First-principles data

Formula	System	Functional	Result
second activated complex formed when an aqueous HF2⁻ ion cleaves the indium–phosphorus bond of the InP model compound In(OH)2(H2O)-PH2	3 further explicit waters, etchant at 1 mol/L, a path on which the metal first binds the new group; at this point: H transfer	ωB97M-V/SMD//B3LYP-D4	Wiberg bond order (WBO) of the indium–phosphorus bond to the leaving group 0.67; partial charge on the central In from IAO population analysis 1.43 e; leaving P atom charge (IAO) -0.05 e
first transition state of In-P bond breaking in the aqueous etching of InP by H2SO4 (modeled with the In(OH)2(H2O)-PH2 cluster)	3 further explicit waters, etchant at 1 mol/L, its parts already together, a path on which the metal first binds the new group; at this point: In-O forms	ωB97M-V/SMD//B3LYP-D4	Wiberg bond order (WBO) of the indium–phosphorus bond to the leaving group 0.94; partial charge on the central In from IAO population analysis 1.36 e; leaving P atom charge (IAO) -0.24 e; Wiberg index for the partially formed In-O bond 0.09
aqueous In(OH)2(H2O)-PH2	before any attack on the bond shown by the dash	ωB97M-V/SMD//B3LYP-D4	Wiberg bond order (WBO) of the indium–phosphorus bond to the leaving group 0.90; partial charge on the central In from IAO population analysis 1.38 e; leaving P atom charge (IAO) -0.27 e; energy of the highest occupied molecular orbital -9.118 eV; E_LUMO (possibly a diffuse state) 0.240 eV